TiN(111) with θ(O) = 1 at the next N sites and θ(H) = 1/3 on top of the O, acetylacetone (enol) adsorbed, surface cell area 0.93 nm² / r2SCAN+rVV10 / μ_cell(after adsorption) − μ_cell(before adsorption), positive for the positive end outward: 0.22 e Å / work-function shift on adsorption: -0.44 eV / ZPE correction to E_ads: 0.04 eV / harmonic ΔS of adsorption at 250 °C and 1 bar: -190 J/(mol K)
methylated amorphous SiO2 with 2.8 × 10¹⁴ Si-CH3/cm² and 1.4 × 10¹⁴ OH/cm² (SiOCH model), Ge2H6 adsorbed, surface cell area 1.45 nm² / r2SCAN+rVV10 (remark: one patch of a glass that a learned potential made; the slab may have a lower form) / μ_cell(after adsorption) − μ_cell(before adsorption), positive for the positive end outward: -0.05 e Å / ZPE correction to E_ads: 0.03 eV / harmonic ΔS of adsorption at 250 °C and 1 bar: -147 J/(mol K)
W(110) (clean surface), butyltrihydroxysilane adsorbed, surface cell area 1.13 nm² / r2SCAN+rVV10 (remark: the adsorbed molecule has a nearly broken bond) / μ_cell(after adsorption) − μ_cell(before adsorption), positive for the positive end outward: 0.68 e Å / work-function shift on adsorption: -1.10 eV / ZPE correction to E_ads: 0.02 eV / harmonic ΔS of adsorption at 250 °C and 1 bar: -244 J/(mol K)
β-Si3N4(0001) surface with OH and NH densities of 6.0 and 6.0 nm⁻², respectively, dicarbonyl(cyclopentadienyl)(ethyl)ruthenium adsorbed, surface cell area 1.50 nm² / r2SCAN+rVV10 (remark: the slab has a lower form) / μ_cell(after adsorption) − μ_cell(before adsorption), positive for the positive end outward: 0.58 e Å / ZPE correction to E_ads: 0.01 eV / harmonic ΔS of adsorption at 250 °C and 1 bar: -184 J/(mol K)
a-HfO2 with 6.7 F/nm², aniline adsorbed, surface cell area 1.19 nm² / r2SCAN+rVV10 (remark: includes a rearrangement of the surface; one patch of a glass that a learned potential made; the slab has a lower form) / μ_cell(after adsorption) − μ_cell(before adsorption), positive for the positive end outward: 0.32 e Å / ZPE correction to E_ads: 0.08 eV / harmonic ΔS of adsorption at 250 °C and 1 bar: -179 J/(mol K)
a-Al2O3 with an OH site density of 7.2 sites/nm², 1,3-dimethylimidazol-2-ylidene adsorbed, surface cell area 1.11 nm² / r2SCAN+rVV10 (remark: one patch of a glass that a learned potential made; the slab has a lower form) / μ_cell(after adsorption) − μ_cell(before adsorption), positive for the positive end outward: 0.83 e Å / ZPE correction to E_ads: 0.10 eV / harmonic ΔS of adsorption at 250 °C and 1 bar: -189 J/(mol K)